Calculated properties

LAK run on C15 LuRh2 (Fd-3m) finished: ΔHf = -0.73 eV per atom
revPBE run on AgO3Sb (Fd-3m) finished: ΔHf = -0.82 eV per atom